## Ba2B4Se13 [P2_1/c]
DFT (r2SCAN) results
barium 5p occupation number per atom: 6.0
occupied Ba 5p band center relative to the valence band maximum: -13.04 eV
boron 2p occupation number per atom: 2.4
selenium 4p occupation number per atom: 4.3
occupied Se 4p band center relative to the valence band maximum: -2.84 eV

## CaKSbS4 [P2_1/m]
r2SCAN+rVV10 results
potassium 3p occupation number per atom: 6.0
occupied K 3p band center relative to the valence band maximum: -12.91 eV
antimony 5s occupation number per atom: 1.3
occupied Sb 5s band center relative to the valence band maximum: -10.63 eV
antimony 5p occupation number per atom: 2.5
sulfur 3p occupation number per atom: 4.9

## TlInCr2O8·2H2O [C2/m]
DFT (r2SCAN) results
hydrogen 1s occupation number per atom: 0.3
occupied H 1s band center relative to the valence band maximum: -7.73 eV

## CaPdO5As [P-1]
DFT (r2SCAN) results
palladium 4d occupation number per atom: 8.2
occupied Pd 4d band center relative to the valence band maximum: -3.00 eV
arsenic 4s occupation number per atom: 0.5
occupied As 4s band center relative to the valence band maximum: -9.74 eV
arsenic 4p occupation number per atom: 1.2
occupied As 4p band center relative to the valence band maximum: -6.06 eV